## OH-terminated a-WO$_{3}$ (4.1 OH/nm²) as a model for tungsten native oxide, reaction O-H* + Ru(cymene)(chd) → O-Ru(chd)(cymene·H)* (Ru(cymene)(chd) = (1,3-cyclohexadiene)(p-cymene)ruthenium), cell footprint 1.46 nm²
r2SCAN+rVV10 results
remark: this method missed its lab check on barriers; a lower path may exist; one patch of a glass that a learned potential made
E$_{TS}$ relative to the separated reactants: 0.74 eV

## amorphous Si3N4 with 4.3 NH2 and 4.3 NH per nm², reaction [C5H7O2]* + MoCl5 → Cl* + [C5H7O2]MoCl4 at a full inhibitor layer of acetylacetone (enol) (bound by Hacac + NH2* → C5H7O2* + NH3; 3.4 per nm²), less one molecule per cell,, 1.16 nm² cell
HSE06-D3(BJ)//r2SCAN+rVV10 results
remark: not checked against measurements; its edge-sharing tetrahedra may be unusually reactive; one patch of a glass that a learned potential made; the slab has a lower form
E$_{TS}$ relative to the separated reactants: 2.02 eV
reaction barrier from the adsorbed state: 3.43 eV
reaction energy to the adsorbed products, relative to the separated reactants: -0.28 eV
energy of the separated products relative to the separated reactants: -0.56 eV